Calculated properties

* Zn2NiO3 (space group P-3m1, No. 164): PBE+U magnetic moment per atom 0.0 μB per atom
* ordered YIn0.5Al0.5N2 (space group P2/m, No. 10): r2SCAN meta-GGA V/N 13 Å³/atom
* TiTaNb2Rh4 (space group Amm2, No. 38): PET-OMat-S (machine-learned potential) lowest zone-centre optic mode frequency (negative when imaginary) 94.48 cm⁻¹
* CoAgAl2 (space group P4/mmm, No. 123), (001) in-plane biaxial strain of -3.6%: PET-OMat-S (machine-learned potential) (remark: without LO-TO splitting) maximum zone-center phonon frequency (no LO-TO splitting) 305 cm⁻¹
* ordered Ga0.5Al0.5N (space group P3m1, No. 156): DFT (PBEsol) V/N 11 Å³/atom
* inverse spinel MgGa2O4 (space group Imma, No. 74): PBE0@PBE theoretical bandgap 5.2 eV
* HgBr (space group I41/amd): r2SCAN meta-GGA density of states N(E) averaged over approximately E_F ± 0.2 eV 0.616 states/eV per atom
* ordered Hf0.25Zr0.75O2 (space group P-42m, No. 111), (110) in-plane biaxial strain of -2%: DFT (PBE) theoretical direct gap E_g,dir 4.204 eV
* ordered CoGe0.25Si0.75 (space group R3, No. 146), under +1.12% shear between [11-20] and [0001]: DFT (PBE) average nearest-neighbour interatomic distance 2.335 Å, shortest bond length from Co to its first coordination sphere 2.319 Å, first-shell Co bond distance (max.) 2.813 Å
* Ca2SnO4 (space group Pbam, No. 55): BLYP (remark: doubtful) m_h* (harmonic average over directions) 2.148 m_e
* Ta2Nb4AsP5 (space group Imm2), +0.75% biaxial strain in the (001) plane: DFT (PBEsol) elastic strain energy 1.935 meV/atom, mean biaxial stress (tension positive) 2.723 GPa
* Al2O2Se (space group I4/mmm): r2SCAN+rVV10 V/N 12 Å³/atom
* AuSbS2 (space group C2/c), on the lattice of AgSbS2: HSE06 hybrid DFT theoretical bandgap 1.6 eV
* ordered Ge0.1Si0.9 (space group R3m, No. 160): DFT (PBE) lowest zone-centre optic mode frequency (negative when imaginary) 69.56 cm⁻¹
* B1 ZnO, (110) in-plane biaxial strain of -3%: DFT (PBE) elastic strain energy 16.37 meV/atom, mean biaxial stress (tension positive) -8.498 GPa
* Li3Ag (space group I4/mmm, No. 139): PW91 (remark: doubtful) avg. Fermi velocity v_F 7.601 10⁵ m/s